crystal	symmetry	case	theory	remark	result
MoSi2	I4/mmm	Ta on Mo's site	DFT (r2SCAN)	-	point-defect relaxation volume from a 225-site supercell calculation 3.2 Å³; shortest defect–Si distance 2.62 angstrom; Bader charge of the Ta defect atom 0.79 e
decomposition of adsorbed CCCCC to adsorbed CCCC and adsorbed atomic carbon on the Mo(321) surface	-	-	harmonic transition-state theory on optB88-vdW//rev-vdW-DF2	the same calculation in rev-vdW-DF2 missed its lab check on barriers	log10 k_fwd (s⁻¹) at 200 °C 5.8; log10 k_fwd (s⁻¹) at 300 °C 7.1; log10 k_fwd (s⁻¹) at 400 °C 8.1; base-10 logarithm of the per-site reverse rate constant in s⁻¹ at 300 °C and unit coverages 6.4
gaseous Ti(OH)	-	-	r²SCAN-D4//PBE0-D3(BJ)	a ground state's spin is unsure	broken-symmetry doublet–quartet energy difference, E(BS doublet) − E(quartet) 33.9 kJ/mol
clean Rh(111) surface	-	surface Rh atom (bonded to 9 Rh, and to Cl and Si of the adsorbate; 0.1 Å above the adsorbate-free surface's top heavy atom; one of 2 alike) beside reacted Si2Cl6 (split into 2 × Cl2Si (on Rh) and 2 × Cl (on Rh)), surface coverage 1.01 nm⁻²	r²SCAN on r²SCAN+rVV10 geometries	other products may be lower	ground-state partial charge on Rh from Bader analysis 0.07 e; Bader charge on core-ionised Rh, counting the hole's positive charge -0.06 e
titanium nitride	#225	triangular-microfaceted close-packed step (B step) between N-terminated (111) terraces, unreconstructed single-layer step, vicinal (331) surface, terrace width 6.0 Å, second most stable edge termination in PBEsol at mid-range chemical potentials, lowest-coordinated atom N (CN 2), 0.33 excess N atoms per period relative to bulk and terraces	DFT-PBEsol	may include a rearrangement that the flat terrace's cell can't make	reduction in step energy per period due to relaxation 181 meV
a free-standing (100) film of 3 cation layers cut from monoclinic (P21/c) Hf0.5Zr0.5O2	-	Hf and Zr in alternate planes, bare	r²SCAN+rVV10	not checked against measurements; it may have no barrier to the lower form; only metastable	mean cation–anion bond length in cation layer 1 (numbered from the higher-vacuum-level side) 2.082 angstrom; mean cation–anion bond length in cation layer 2 (numbered from the higher-vacuum-level side) 2.132 angstrom; mean cation–anion bond length in cation layer 3 (numbered from the higher-vacuum-level side) 2.021 angstrom
cyclo-C(CHC)CCCHCHCH_ads at the Ru(0001) surface	-	-	optB88-vdW//rev-vdW-DF2	the same calculation in rev-vdW-DF2 missed its lab check	formation energy relative to CH4(g) and H2(g) 7.75 eV
O interstitial near the amorphous SiO2/amorphous InGaZnO4 interface	-	1.7 Å into the amorphous InGaZnO4 from interface 2, bonded to 1 O at charge +2, bonded to 1 Ga + 1 In + 1 Zn at charge -2	HISS	one site in one model; a metastable level in HSE06; the glass itself may hold the carrier; not converged with the cell's size; the same calculation in HSE06 missed its lab check	thermodynamic charge-state transition energy (0/-1) measured from the valence band top of amorphous InGaZnO4 3.39 eV
hydroxylated (0001) surface of α-Al2O3 at a bridging OH coverage of 15.3 nm⁻²	-	band of the C-C stretch of CH bonded to two C and Hf (mixed with the C-C stretch of CH bonded to two C; bend of CH bonded to two C and Hf; the 3rd highest in wavenumber of 4 such; one mode per cell) at the reacting site after the step O-H* + Hf(MeCp)2Me(OMe) → O-Hf(MeCp)2(OMe)* + CH4, supercell cross-section 1.4 nm²	r²SCAN+rVV10	the product may have lower forms	mean bond distance of the stretching bonds 1.446 angstrom; Cartesian interatomic force constant along the bond 22.8 eV/Å²; contrib. of named motion to band 28 %
InGaZnO4 (amorphous, low density, 5.24 g/cm³)	-	Ga atom (bonded to 4 O; 2.92 Å from the defect) at interstitial H (charge -1; as H on metal; nearest metals Ga at 1.6 Å, In at 2.7 Å, Ga at 2.7 Å, Ga at 2.9 Å and Zn at 2.9 Å)	DFT (r2SCAN)	such values missed their lab check; a learned potential made the glass; usually not the lowest form at this charge	⁷¹Ga QCC (C_Q) 20.3 MHz; quadrupolar asymmetry 0.40
β-gallium oxide	#12	Li-for-Ga substitution, on Ga bonded to 6 O at 2.00 Å on average, magnetization 1 μB per cell at charge -1 and 0 μB per cell at charge -2, not the lowest-energy form at charge -1	HISS	the host also self-traps holes; such values missed their lab check	Eem for hole capture at q = -2 (vertical, if radiative) 0.69 eV; vertical photoionization energy for hole emission from charge state -1 3.35 eV
gas-phase reaction AsH2(OiPr) → AsH2 + OiPr	-	-	a collision-limit estimate on r²SCAN-D4//PBE0-D3(BJ)	not checked against measurements	log10 of an upper bound on the high-pressure rate constant in s⁻¹ at 200 °C -10.0; log10 of an upper bound on the high-pressure rate constant in s⁻¹ at 300 °C -5.0; log10 of an upper bound on the high-pressure rate constant in s⁻¹ at 400 °C -1.5
aluminum nitride	#186	P substituting for N at the I1 intrinsic stacking fault on (0001), charge state 0	DFT (r2SCAN)	-	Bader charge of P at the site nearest the fault plane -2.36 e; d_min(P–X) at the site nearest the fault plane, X = any neighboring atom 2.186 angstrom; Bader charge on P in the bulk-like region far from the fault -2.37 e; dNN(P) far from the fault 2.181 angstrom; relaxation volume Ω_rel in the bulk-like region distant from the fault 15.4 Å³
amorphous Si3N4 with NH2 and NH surface densities of 4.3 and 4.3 nm⁻², respectively	-	surface N atom (bonded to 2 H and Si, and to Hf of the adsorbate; level with the adsorbate-free surface's top heavy atom) beside intact adsorbed HfI4, surface coverage 0.86 nm⁻²	r²SCAN on r²SCAN+rVV10 geometries	one small patch, and a learned potential made the glass; the surface is metastable, as it has a lower form; at best metastable, as a reacted form is lower	ground-state partial charge on N from Bader analysis -1.64 e; Bader charge on core-ionised N, counting the hole's positive charge -1.47 e
freestanding HfO2 membrane with (111) faces and 5 cation layers, derived from the polar oIII polymorph (Pca2_1)	-	polarization along c, 2 F⁻ adsorbed on the positive surface and 2 O replaced by F on the negative surface per 45 Å² cell	r²SCAN+rVV10	not checked against measurements	effective coordination number (ECoN) of cation layer 1 from the positive polar face 6.0; effective coordination number (ECoN) of cation layer 2 from the positive polar face 6.8; effective coordination number (ECoN) of cation layer 3 from the positive polar face 6.8; effective coordination number (ECoN) of cation layer 4 from the positive polar face 6.7; effective coordination number (ECoN) of cation layer 5 from the positive polar face 6.0
α-quartz SiO2	P3221	F on O's site next to interstitial H, charge 0, atom: Si with 1 H at 1.44 Å and 3 O at 1.60 to 1.63 Å, 1.4 Å from the defect	PBEsol ΔSCF on r²SCAN geometries	such values missed their lab check; the frozen core may make Si's shifts 10 to 20% too large	Si 2p BE shift vs. pristine crystal -0.91 eV
silver	#225	V solute–vacancy exchange jump into a neighboring Ag site, jump vector (0, 0.5, 0.5) in fractional coordinates, jump length 2.9 Å	DFT (r2SCAN)	not checked against measurements; sensitive to the k-points; not relaxed in its magnetic state	migration energy Em 0.59 eV
gaseous GaBr2	-	name: gallium dibromide	binary-encounter-Bethe (BEB) theory on Hartree-Fock orbitals with an ωB97M-V threshold	not checked against measurements	peak electron-impact TICS 10.8 Å²; position of the maximum in the electron ionisation cross-section 62 eV
c-silicon	-	Sc at an interstitial site, charge +1, spin 1, about C3v symmetry, nucleus: Si with 4 Si at 2.35 to 2.48 Å and 1 Sc at 2.77 Å, 2.77 Å from the atom with the most spin, mean of 3 alike	DD-PBE0 on HSE06 geometries	the ground state is unsure; the isotropic part lacks core polarization	isotropic HFCC of ²⁹Si 3.56 MHz; axial component b of the ²⁹Si hyperfine tensor (A∥ = a + 2b) -1.53 MHz
MnP-type NiSi	Pnma	Mo on Ni's site next to a vacancy of Ni, in the lowest form on its migration path	DFT-PBEsol	a rival form or path lies close; not checked against measurements	lowest principal elastic dipole moment (positive sign: defect expands the lattice) -2.6 eV; intermediate eigenvalue of the elastic dipole tensor (positive for lattice expansion) 0.2 eV; P1 (elastic dipole principal values ordered P1 ≥ P2 ≥ P3, positive for dilatation of the crystal) 8.6 eV
amorphous InGaZnO_x (In/Ga/Zn molar ratio 1/2/1)	-	Ga atom (neighbours O at 1.86, 1.90 and 1.98 Å; H at 1.55 Å; nearest metal Zn at 2.86 Å; 1.55 Å from the defect) at an O vacancy holding one H (charge -1; as H on metal; the missing O was bonded to 3 Ga; nearest metals In at 1.6 Å, Zn at 1.7 Å, In at 2.6 Å, Ga at 2.7 Å and Zn at 3.9 Å)	LAK on r²SCAN geometries	such values missed their lab check; a learned potential made the glass; metals trap two of the electrons, and in HSE06 such forms are almost never as stable as charge +1	⁷¹Ga QCC (C_Q) -34.2 MHz; quadrupolar asymmetry 0.29
the reaction SiH2Cl2* → SiHCl2* + H* on Si/Ti-terminated Ti5Si3(0001)	-	-	harmonic transition-state theory on RPBE//rev-vdW-DF2	the saddle has no imaginary mode on a rigid slab; its magnetic state may differ from rev-vdW-DF2's; the program warned about an electronic state; it probably has a faster way to split	log10 of the reactive uptake coefficient per gas-surface collision at T = 300 °C 0.0
gas-phase reaction [Ga(NH2)]2 → 2 Ga(NH2)	-	-	r²SCAN-D4//PBE0-D3(BJ)	not checked against measurements	298 K dissociation enthalpy 91.6 kJ/mol
clean Si(001)-2×1 with a lateral cell of four dimers	-	neutral Sn atom on Si's site, periodic surface cell, 1.18 nm²	r²SCAN+rVV10	-	average Sn–host bond length in the topmost atomic layer 2.68 angstrom; mean Sn–host bond distance with Sn in the 2nd atomic layer 2.59 angstrom; mean length of the Sn atom's bonds to the host (in the third atomic layer (between the dimer rows)) 2.56 Å; mean length of the Sn atom's bonds to the host (in the third atomic layer (under a dimer row)) 2.75 Å; mean length of the Sn atom's bonds to the host (in the fourth atomic layer (between the dimer rows)) 2.55 Å; mean length of the Sn atom's bonds to the host (in the fourth atomic layer (under a dimer row)) 2.53 Å